First-principles data

| Compound | Symmetry | Case | Functional | Result |
|---|---|---|---|---|
| MnP2O7 | P2_1/c | (010)-oriented surface, terminated by O over O | r2SCAN+U | ESS − EV (filled surface states) 0.38 eV; empty surface state depth below EC 0.54 eV; isotropic surface stress f (tensile positive) -0.6 N/m |
| barium bromosilicate | C2/c | (001)-oriented surface, terminated by half a plane of Br over Ba | r2SCAN+rVV10 | ESS − EV (filled surface states) 0.10 eV; empty surface state depth below EC 0.96 eV; isotropic surface stress f (tensile positive) 0.1 N/m |
| CaMgB14 | Imma | (110) surface, ending in half a plane of Mg over 2 B | r²SCAN | ESS − EV (filled surface states) 0.79 eV; empty surface state depth below EC 0.32 eV; isotropic surface stress f (tensile positive) 0.6 N/m |
| olivine-type Ca2SnS4 | - | (100)-oriented surface, terminated by Ca over 2 S | r2SCAN+rVV10 | ESS − EV (filled surface states) 0.52 eV; isotropic surface stress f (tensile positive) -1.4 N/m |
| Ag3TaTe2Se2 | Cmm2 | (100)-oriented surface, terminated by Te over half a plane of Ag and AgTaSe2 | r2SCAN+rVV10 | ESS − EV (filled surface states) 0.14 eV; isotropic surface stress f (tensile positive) 0.0 N/m |
| Mg2Ta2O7 | P-1 | (001) surface, ending in O over O and Ta | r²SCAN | ESS − EV (filled surface states) 0.49 eV; isotropic surface stress f (tensile positive) 0.9 N/m |
| aluminium niobate | P2/c | (010)-oriented surface, terminated by 2 O over Al | r²SCAN | ESS − EV (filled surface states) 0.14 eV; isotropic surface stress f (tensile positive) 2.3 N/m |
| antiperovskite potassium auride oxide | - | (210)-oriented surface, terminated by half a plane of KAu over K2O | r2SCAN+rVV10 | ESS − EV (filled surface states) 0.16 eV; isotropic surface stress f (tensile positive) 0.2 N/m |